Computed values

compound & symmetry & system & method & computed smallest valence-to-conduction band gap at the same k-point [eV] \\
\hline
Zr3GeO8 & No. 121 & ε_[001] = -1.6%, uniaxial & SCAN+rVV10 & 4.713 \\